Computed values

GeSiCSn (P3m1, #156) | PBE | volume: 19.0 Å3/atom